Calculated properties

r2SCAN meta-GGA gives trigonal Mn-Fe compound Mn2Fe7 (space group P-3m1) a formation enthalpy of 0.10 eV atom⁻¹.
r2SCAN meta-GGA gives orthorhombic Fe-Pd-Pt compound FePd4Pt5 (space group Cmmm) a formation enthalpy of -0.15 eV atom⁻¹.
r2SCAN+rVV10 gives trigonal Mg4O3(OH)2 (space group P-3m1) a formation enthalpy of -2.50 eV atom⁻¹.
r2SCAN+rVV10 predicts that beta-BaZn2As2 (space group I4/mmm) has a formation enthalpy of -0.82 eV atom⁻¹.